Simulation summary

We ran r2SCAN meta-GGA on N on O's site next to interstitial H in α-SnO (space group P4/nmm) (charge 0, C1 but nearly Cs symmetry, atom: the defect's N, with 1 H and 3 Sn as neighbours) and found that its largest principal self-force constant with all other atoms frozen is 43.2 eV/Å², its middle eigenvalue of the on-site force-constant matrix with all other atoms held fixed is 13.7 eV/Å² and its minimum principal value of the onsite force-constant tensor Φii (all other atoms clamped) is 12.5 eV/Å².
When Cl on C's site next to Mg on Si's site in 4H-SiC (space group P63mc) (4H polytype, charge 0, spin 1/2, on the hexagonal site of C and the quasi-cubic site of Si, about C1 symmetry, nucleus: C with 4 Si at 1.83 to 1.90 Å, 1.83 Å from the atom with the most spin, the lower in isotropic coupling's size of 2 such) is calculated with r²SCAN on HSE06 geometries, the local spin population from Voronoi analysis is 0.028 electrons.
When the gas-phase abstraction Cu(P(CH3)3)(acac) + OH → Cu(P(CH2)(CH3)2)(acac) + H2O (acac: acetylacetonate) is calculated with ωB97M-V//ωB97X-D3(BJ) (remark: this method missed its lab check on transition metals' reaction enthalpies), the ΔrH(298 K) is -71.9 kJ mol⁻¹, the Gibbs free energy of reaction at 100 °C and 1 bar is -72.6 kJ mol⁻¹, the Gibbs free energy of reaction at 200 °C and 1 bar is -72.7 kJ mol⁻¹, the Gibbs free energy of reaction at 300 °C and 1 bar is -72.7 kJ mol⁻¹ and the Gibbs free energy of reaction at 400 °C and 1 bar is -72.8 kJ mol⁻¹.
When Sr on Mo's site in 2H-MoTe2 (space group P63/mmc) is calculated with r²SCAN+rVV10 (remark: this charge state isn't settled), the Bader charge on Sr for defect charge state q = 0 is 1.26 e and the Bader charge on Sr for defect charge state q = -1 is 1.24 e.
We ran DFT-LDA on CuYP2Se6 (monolayer, CuInP2S6-type) (in a form with the mobile ion in the middle plane, moved towards the other metal, on the polar form's lattice) (remark: not checked against measurements) and found that its relative energy (polar phase taken as zero) is -8.1 meV per 10-atom cell.
We ran r2SCAN meta-GGA on an In atom (with a share of the trapped electrons; neighbours O at 2.12, 2.13, 2.21 and 2.27 Å; nearest metal In at 2.83 Å; 1.78 Å from the defect) at an O vacancy with one H 3.5 Å away (charge -1; as H on metal; the missing O was bonded to 3 In and 1 Ga; the metals nearest to the vacant site are In at 1.6 Å, In at 1.8 Å, In at 2.2 Å, Zn at 3.5 Å and Ga at 3.6 Å) in amorphous-phase InGaZnO4 (remark: a learned potential made the glass; metals trap two of the electrons, and in HSE06 such forms are almost never as stable as charge +1) and found that its additional s electron count in the atom's sphere compared with its defect-free value is 0.07.
When the gas-phase abstraction pathway from Ta(CH3O)5 + Cl to Ta(CH3O)4(HCHO) + HCl is calculated with ωB97X-D3(BJ), the C–H interatomic distance for the bond that reacts in the first reactant is 1.10 Å, the Mayer bond order (MBO) of the reactive C–H bond in the first reactant is 0.96, the atomic charge of Ta in the first reactant from Hirshfeld population analysis is 0.87 e and the reaction-centre C charge in the first reactant by Hirshfeld partitioning is -0.03 e.
When the reaction Si-CH3 + HBr → Si-Br + CH4 of one molecule with one Si-CH3 bond in methyl-terminated OSG (SiCOH) with Me/Si = 1.0 (Si22C22O33H66 cell) (d(Si–C) = 1.84 Å for a single typical bond, Si–O = 1.63, 1.63, 1.63 Å and Si–C = 1.84 Å at the attacked Si, leaving C bound to 3 H and 1 Si at 111°, 111°, 111° to the bond) is calculated with r²SCAN+rVV10 (remark: this method missed its lab check on reaction energies; the glass is a bond-switching model), the ΔE_rxn (vs. free molecule + empty glass, by-product removed to the gas phase, negative = favourable) is -1.03 eV.